Simulation summary

- CH₂CHCHCH₂O(ads) → CH₂CHCHCH₂(ads) + O(ads) on the Rh(111) surface: harmonic transition-state theory on RPBE//rev-vdW-DF2 log10(k_f/s⁻¹) at 200 °C 6.4, log10(k_f/s⁻¹) at 300 °C 7.7, log10(k_f/s⁻¹) at 400 °C 8.6, log10 k_b (s⁻¹ per site, unit coverages) at 300 °C 1.7
- nickel–ligand bond scission Ni(CH₃N(CH₃)CH₂CHN(CH₃)CH₃)* → Ni* + CH₃N(CH₃)CH₂CHN(CH₃)CH₃* on Al/Ni-terminated NiAl(110): harmonic transition-state theory on optB88-vdW//rev-vdW-DF2 (remark: the same calculation in rev-vdW-DF2 missed its lab check on barriers; the saddle has no imaginary mode on a rigid slab; DFT didn't follow the whole path) log10(k_f/s⁻¹) at 200 °C -0.2, log10(k_f/s⁻¹) at 300 °C 2.0, log10(k_f/s⁻¹) at 400 °C 3.5, log10 k_b (s⁻¹ per site, unit coverages) at 300 °C 6.6
- the reaction SiF2* → SiF* + F* on Si-terminated hexagonal MoSi2(10-11): harmonic transition-state theory on optB88-vdW//rev-vdW-DF2 (remark: the same calculation in rev-vdW-DF2 missed its lab check on barriers) log10(k_f/s⁻¹) at 200 °C 8.0, log10(k_f/s⁻¹) at 300 °C 8.7, log10(k_f/s⁻¹) at 400 °C 9.2, log10 k_b (s⁻¹ per site, unit coverages) at 300 °C 9.9, log10 of the reaction probability per gas-surface collision at 300 °C 0.0
- cyclo[CH(SiI)CHCHCHCH]* -> (Cp)* + SiI* on Si-terminated NbSi₂(101̄2): harmonic transition-state theory on RPBE//rev-vdW-DF2 (remark: the barrier may be too low, as DFT didn't follow the whole path) log10(k_f/s⁻¹) at 200 °C 9.8, log10(k_f/s⁻¹) at 300 °C 10.6, log10(k_f/s⁻¹) at 400 °C 11.1
- the reaction cyclo[C(CHCH3)CHCH(O)CHCHCH]* + O* → cyclo[C(CHCH2)CHCH(O)CHCHCH]* + OH* on Mo(111): harmonic transition-state theory on RPBE//rev-vdW-DF2 log10 k_fwd (s⁻¹ per site, unit coverages) at 200 °C 5.7, log10 k_fwd (s⁻¹ per site, unit coverages) at 300 °C 7.0, log10 k_fwd (s⁻¹ per site, unit coverages) at 400 °C 7.8, log10 k_b (s⁻¹ per site, unit coverages) at 300 °C 7.5
- cyclo[CH₂CH₂CH₂CH₂CH₂CH₂]* → cyclo[CH₂CH₂CH₂CH₂CH₂CH]* + H* on Ru(101̄5): harmonic transition-state theory on rev-vdW-DF2 (remark: this method missed its lab check on barriers) log10(k_f/s⁻¹) at 200 °C 10.3, log10(k_f/s⁻¹) at 300 °C 10.7, log10(k_f/s⁻¹) at 400 °C 11.0, log10 k_b (s⁻¹ per site, unit coverages) at 300 °C 6.6, log10 of the reaction probability per gas-surface collision at 300 °C 0.0
- Langmuir–Hinshelwood step Ta(CH₃O)* + H* → Ta* + CH₃OH* on Al-terminated Al₃Ta(110): harmonic transition-state theory on rev-vdW-DF2 (remark: this method missed its lab check on barriers; only an estimate, as no saddle converged) log10 k_fwd (s⁻¹ per site, unit coverages) at 200 °C -8.4, log10 k_fwd (s⁻¹ per site, unit coverages) at 300 °C -4.7, log10 k_fwd (s⁻¹ per site, unit coverages) at 400 °C -2.2, log10 k_b (s⁻¹ per site, unit coverages) at 300 °C 9.0
- the reaction Pt(MeCp)* + H* → Pt* + MeCpH* on Si-terminated PtSi(011) (axes b < a < c), MeCpH: 1-methylcyclopentadiene: harmonic transition-state theory on r2SCAN+rVV10//rev-vdW-DF2 (remark: the same calculation in rev-vdW-DF2 missed its lab check on barriers; the saddle is only one stage's, and another may be higher; DFT didn't follow the whole path; the saddle is mainly another motion than the bond's breaking) log10 k_fwd (s⁻¹ per site, unit coverages) at 200 °C -10.6, log10 k_fwd (s⁻¹ per site, unit coverages) at 300 °C -6.9, log10 k_fwd (s⁻¹ per site, unit coverages) at 400 °C -4.2, log10 k_b (s⁻¹ per site, unit coverages) at 300 °C -2.7
- dissociation of SiH₃N(C(CH₃)(NCH₃))(CH₃)* into SiH₂N(C(CH₃)(NCH₃))(CH₃)* and H* on Si-terminated CoSi₂(111): harmonic transition-state theory on RPBE//rev-vdW-DF2 (remark: the saddle is mainly another motion than the bond's breaking; the reactant is unbound in this method, so this means little) log10(k_f/s⁻¹) at 200 °C 6.8, log10(k_f/s⁻¹) at 300 °C 7.7, log10(k_f/s⁻¹) at 400 °C 8.4
- COOH* → CO* + OH* on Al-terminated Al₃Ti(110): harmonic transition-state theory on r2SCAN+rVV10//rev-vdW-DF2 (remark: the same calculation in rev-vdW-DF2 missed its lab check on barriers) log10(k_f/s⁻¹) at 200 °C 9.5, log10(k_f/s⁻¹) at 300 °C 10.1, log10(k_f/s⁻¹) at 400 °C 10.5, log10 k_b (s⁻¹ per site, unit coverages) at 300 °C -1.9
- Cl atom transfer from adsorbed SiCl₃F to the Si-terminated NiSi₂(111) surface, leaving SiCl₂F*: harmonic transition-state theory on rev-vdW-DF2 (remark: this method missed its lab check on barriers) log10(k_f/s⁻¹) at 200 °C 4.4, log10(k_f/s⁻¹) at 300 °C 5.8, log10(k_f/s⁻¹) at 400 °C 6.7, log10 k_b (s⁻¹ per site, unit coverages) at 300 °C -2.3, log10 of the reaction probability per gas-surface collision at 300 °C -7.3
- reaction cyclo[C(CH2CH3)CH2CH2CH2CH]* → cyclo[C(CH2CH3)CH2CH2CHCH]* + H* on Ni/Si-terminated NiSi(010) (axes b < a < c): harmonic transition-state theory on rev-vdW-DF2 (remark: this method missed its lab check on barriers) log10(k_f/s⁻¹) at 200 °C 1.1, log10(k_f/s⁻¹) at 300 °C 3.1, log10(k_f/s⁻¹) at 400 °C 4.6, log10 k_b (s⁻¹ per site, unit coverages) at 300 °C 5.5, log10 of the reaction probability per gas-surface collision at 300 °C 0.0
- NHNH* dissociation to 2 NH* on the Hf/N termination of HfN(100): harmonic transition-state theory on optB88-vdW//rev-vdW-DF2 (remark: the same calculation in rev-vdW-DF2 missed its lab check on barriers; the program warned about an electronic state) log10(k_f/s⁻¹) at 200 °C 2.8, log10(k_f/s⁻¹) at 300 °C 4.6, log10(k_f/s⁻¹) at 400 °C 5.9, log10 k_b (s⁻¹ per site, unit coverages) at 300 °C -2.7, log10 of the reaction probability per gas-surface collision at 300 °C 0.0
- elementary step Al(C₂H₅)₃* → Al(C₂H₅)₂* + C₂H₅* on IrAl(110) with mixed Al/Ir termination: harmonic transition-state theory on optB88-vdW//rev-vdW-DF2 (remark: the same calculation in rev-vdW-DF2 missed its lab check on barriers; a bond is so stretched that an adsorbate may be little more than its pieces; it probably has a faster way to split; no saddle, as the path falls straight to the products) log10(k_f/s⁻¹) at 200 °C 12.8, log10(k_f/s⁻¹) at 300 °C 12.7, log10(k_f/s⁻¹) at 400 °C 12.6
- reaction CH₃C* + O* → CH₂C* + OH* on the Ir(211) surface: harmonic transition-state theory on r2SCAN+rVV10//rev-vdW-DF2 (remark: the same calculation in rev-vdW-DF2 missed its lab check on barriers) log10 k_fwd (s⁻¹ per site, unit coverages) at 200 °C -0.2, log10 k_fwd (s⁻¹ per site, unit coverages) at 300 °C 2.0, log10 k_fwd (s⁻¹ per site, unit coverages) at 400 °C 3.5, log10 k_b (s⁻¹ per site, unit coverages) at 300 °C 2.5
- SiClF₃* → SiF₃* + Cl* on the Si-terminated tetragonal WSi₂(112) surface: harmonic transition-state theory on RPBE//rev-vdW-DF2 (remark: the reactant is unbound in this method, so this means little) log10(k_f/s⁻¹) at 200 °C 4.7, log10(k_f/s⁻¹) at 300 °C 6.0, log10(k_f/s⁻¹) at 400 °C 6.9